Computed values

MACE-MPA-0 (machine-learned potential) gives ordered W₀.₅Mo₀.₅O₃ [No. 123] (remark: without LO-TO splitting) a maximum zone-center phonon frequency (no LO-TO splitting) of 832 cm-1. PET-OMat-S (machine-learned potential) gives MoTiN₂ [No. 187] (remark: without LO-TO splitting) a maximum zone-center phonon frequency (no LO-TO splitting) of 628 cm-1. rigid-ion Morse (force field) predicts that scandium orthoaluminate [No. 161] (under 2 GPa) (remark: without LO-TO splitting) has a maximum zone-center phonon frequency (no LO-TO splitting) of 836 cm-1. GGA-PBEsol gives ZnMgAsF [No. 187] (remark: without LO-TO splitting) a maximum zone-center phonon frequency (no LO-TO splitting) of 321 cm-1.